Within HSE06 with spin–orbit coupling, electrons as charge carriers in InGeTe₃ (space group P3̄1m, no. 162) is found to have a highest power factor over relaxation time (300 K) of 10 ×10¹⁰ W/(m K² s), a highest power factor over relaxation time (600 K) of 30 ×10¹⁰ W/(m K² s) and a highest power factor over relaxation time (900 K) of 50 ×10¹⁰ W/(m K² s).
Pb2ZrTiO6 (space group P4mm) was studied in r²SCAN, where its largest longitudinal e equals 6.12 C/m², its size of hydrostatic d equals 29.9 pC/N, its largest longitudinal g equals 154 mV m/N, its largest thickness coupling k2 equals 37.1 % and its largest shear thickness coupling k2 equals 47.9 %.